## monoclinic HfZrSe<sub>2</sub>Te<sub>2</sub> in P2/m, no. 10, two-dimensional crystal, 2-layer stack
revPBE results
computed band gap E<sub>g</sub>: 0.00 eV